Task: estimate the r²SCAN+rVV10 result for H₂O adsorbed on the clean Rh(111) surface (coverage 1.01 per nm², intact).
Answer: shortest O-Rh bond length between adsorbate and surface 2.24 angstrom and largest change in oxygen-hydrogen bond length on adsorption 0.009 angstrom